crystal	symmetry	system	method	remark	result	expt.
HfSiC2	P3m1	-	LDA	doubtful	ε(0) 18	-
CoSi2	I4/mmm	Ga substituting for Si, under +1% of biaxial strain in the (001) plane, 1 in 16	PBEsol	-	substitution energy E_sub 0.8 eV	-
MgAgAs-type HfNiSn	-	(110) facet, film 8.6 angstroms in thickness	PW91	doubtful: it includes the strain energy of another functional's geometry	surface energy per unit area 2.0 J m⁻²	-
Hf3CoPd2Ge3	Amm2, orthorhombic	(010) facet, film 5.9 angstroms in thickness	LDA	-	electron work function 3.7 eV	-
NbMo2WS3Se5	Pm	-	PBE+D3(BJ)	-	mean separation ⟨d⟩ between tungsten and its 6 closest neighbors 2.462 angstrom; mean separation ⟨d⟩ between molybdenum and its 6 closest neighbors 2.501 angstrom	-
TaNbAs2P2	Cm, monoclinic	-	PBE	-	D(E) averaged from about 0.4 eV below to about 0.4 eV above EF 0.138 states/eV per atom; NbAsP–TaAsP mixing energy (Cm endmembers as reference) -0.806 meV/atom	-
3C-SiC	-	neutral C-site vacancy, supercell size: 54 atoms	LDA	-	mean radial displacement of the defect's first coordination shell (positive outward) 0.024 angstrom; maximum host-atom displacement 0.024 angstrom	-
Co2Cu	I4/mmm, tetragonal	(110) facet, film 7.2 angstroms in thickness	PBE	-	average nearest-neighbor distance 2.410 angstrom; slab thickness d between the centres of the outermost atoms 5.423 angstrom; min. internuclear distance 2.348 angstrom	-
TiTaSi4	P2_1/m, monoclinic	(010) facet, film 7.2 angstroms in thickness	PBE	-	D(E) averaged from about 0.2 eV below to about 0.2 eV above EF 0.421 states/eV per atom	-
ordered Ga0.5Al0.5P	P3m1, trigonal	(11-20) facet, film 7.8 angstroms in thickness	PBE+D3(BJ)	doubtful: it includes the strain energy of another functional's geometry	surface energy per unit area 1.0 J m⁻²	-
TiSiC2	P63mc	-	PET-OMat-S (machine-learned potential)	-	cell volume per atom 12 A^3/atom	-
PbS	P6_3mc, hexagonal	(10-10) facet, film 7.1 angstroms in thickness	PW91	-	electron affinity (EA) 4.2 eV	PbS (Fm-3m): electron affinity = 4.6 eV (300 K)
ordered In0.5Al0.5N	Pna2_1, orthorhombic	(100) facet, film 8.6 angstroms in thickness	HSE06@PBE	-	electron affinity (EA) 4.1 eV	-
CoNi2Si6	Immm, orthorhombic	Ge-for-Si substitution (next to 2 Co and 2 Ni), 16.7% Ge-doped	PBE	-	D(E) averaged from about 0.4 eV below to about 0.4 eV above EF 0.227 states/eV per atom	-
ThCr2Si2	I4/mmm, tetragonal	Zr-for-Th substitution, 1 in every 5 substituted	optB88-vdW	-	D(E) averaged from about 0.4 eV below to about 0.4 eV above EF 0.827 states/eV per atom; total spin magnetic moment of the cell 0.000 μ_B; largest local spin magnetic moment μ_spin 2.086 μ_B	-
FeNiB2	Amm2, orthorhombic	(010) facet, film 7.1 angstroms in thickness	RPBE	doubtful: it includes the strain energy of another functional's geometry	surface energy per unit area 2.8 J m⁻²	-